{"compound": "tetragonal RuIn3", "space_group": "P42/mnm", "method": "r2SCAN+rVV10", "theoretical density [g/cm3]": 8.33, "E_hull (compound itself excluded from the hull) [meV per atom]": -217, "atomisation energy per atom [eV per atom]": 3.89}
{"compound": "MoGeAs", "space_group": "C2/m", "method": "DFT (r2SCAN)", "theoretical density [g/cm3]": 8.00, "E_hull (compound itself excluded from the hull) [meV per atom]": 55, "atomisation energy per atom [eV per atom]": 4.29, "N(EF) [per eV per atom]": 0.11}
{"compound": "trigonal AgScSe2", "space_group": "P3m1", "experiment": "AgScSe2 (orthorhombic, AgErSe2 type, P212121): density = 5.33 g/cm³ (X-ray density)", "method": "r2SCAN+rVV10", "theoretical density [g/cm3]": 5.50, "E_hull (compound itself excluded from the hull) [meV per atom]": 38, "atomisation energy per atom [eV per atom]": 4.44}
{"compound": "tetragonal ordered Hf0.2Zr0.8N", "space_group": "I4/m", "method": "DFT (r2SCAN)", "theoretical density [g/cm3]": 8.52, "E_hull (compound itself excluded from the hull) [meV per atom]": 30, "atomisation energy per atom [eV per atom]": 7.24, "N(EF) [per eV per atom]": 0.32}
{"compound": "monoclinic Sr5LaO6", "space_group": "C2/m", "method": "DFT (r2SCAN)", "theoretical density [g/cm3]": 5.44, "E_hull (compound itself excluded from the hull) [meV per atom]": 43, "atomisation energy per atom [eV per atom]": 5.45, "N(EF) [per eV per atom]": 0.18}
{"compound": "hexagonal ScHCl2", "space_group": "P63/mmc", "method": "rev-vdW-DF2", "theoretical density [g/cm3]": 2.90, "E_hull (compound itself excluded from the hull) [meV per atom]": -11}
{"compound": "AcCu3", "space_group": "P63/mmc", "method": "DFT (r2SCAN)", "theoretical density [g/cm3]": 8.57, "E_hull (compound itself excluded from the hull) [meV per atom]": 84, "atomisation energy per atom [eV per atom]": 3.86, "N(EF) [per eV per atom]": 0.67}
{"compound": "rock-salt yttrium monotelluride", "method": "r2SCAN+rVV10", "theoretical density [g/cm3]": 6.22, "atomisation energy per atom [eV per atom]": 4.97, "N(EF) [per eV per atom]": 0.561}
{"compound": "orthorhombic Y2Al3", "space_group": "Immm", "method": "DFT (r2SCAN)", "theoretical density [g/cm3]": 3.77, "E_hull (compound itself excluded from the hull) [meV per atom]": 71, "atomisation energy per atom [eV per atom]": 4.27, "N(EF) [per eV per atom]": 0.58}
{"compound": "Zr16Ge16H", "space_group": "Pmm2", "system": "no spin", "method": "DFT (r2SCAN)", "theoretical density [g/cm3]": 7.21, "atomisation energy per atom [eV per atom]": 5.52, "N(EF) [per eV per atom]": 0.34}
{"compound": "triclinic Pb11CuSn4Te16", "space_group": "P1", "method": "HSEsol", "theoretical density [g/cm3]": 7.75, "E_hull (compound itself excluded from the hull) [meV per atom]": 33}
{"compound": "Fe7PtN2", "space_group": "P4/mmm", "method": "DFT (r2SCAN)", "theoretical density [g/cm3]": 9.15, "E_hull (compound itself excluded from the hull) [meV per atom]": 18, "atomisation energy per atom [eV per atom]": 4.93, "N(EF) [per eV per atom]": 0.44}
{"compound": "Ag4Zn3Al2", "space_group": "P-1", "method": "DFT (r2SCAN)", "theoretical density [g/cm3]": 8.02, "E_hull (compound itself excluded from the hull) [meV per atom]": 12, "atomisation energy per atom [eV per atom]": 2.60, "N(EF) [per eV per atom]": 0.21}
{"compound": "monoclinic ZrGe2O6", "space_group": "C2/c", "method": "DFT (r2SCAN)", "theoretical density [g/cm3]": 4.30, "E_hull (compound itself excluded from the hull) [meV per atom]": 75, "atomisation energy per atom [eV per atom]": 5.75}
{"compound": "rhombohedral silver tantalate", "space_group": "R-3c", "experiment": "AgTaO3 (perovskite type): density = 9.244 g/cm³ (X-ray cell volume)", "method": "DFT (r2SCAN)", "theoretical density [g/cm3]": 9.23, "E_hull (compound itself excluded from the hull) [meV per atom]": -1, "atomisation energy per atom [eV per atom]": 6.07}
{"compound": "vanadium aluminum carbide MAX phase", "space_group": "P63/mmc", "experiment": "density = 4.81 g/cm³ (polycrystal)", "method": "DFT (r2SCAN)", "theoretical density [g/cm3]": 4.95, "atomisation energy per atom [eV per atom]": 5.73, "N(EF) [per eV per atom]": 0.591}